First-principles data

[DFT (PBEsol)] α-TeO2 (P41212), neutral F interstitial, 24-atom cell (remark: doubtful: the moment doesn't fit the electron count, so bands are partly filled on this k-mesh): total magnetic moment per cell = 0.601 μ_B, maximum local spin moment = 0.120 μ_B
[WC] PtS (P42/mmc), (101) surface, 9.0 Å film: CBM depth below vacuum = 5.16 eV